Calculated properties

crystal	symmetry	method	result
H4 Ni4 Ta1	#87	DFT (PBEsol)	density ρ 10.35 g/cc; E_compound − E_competing phases 45 meV atom⁻¹; electronic DOS g(E_F) 0.60 per eV per atom
Ba2 O5 W1	#36	r2SCAN meta-GGA	density ρ 6.25 g/cc; E_compound − E_competing phases 92 meV atom⁻¹; cohesive energy 6.14 eV per atom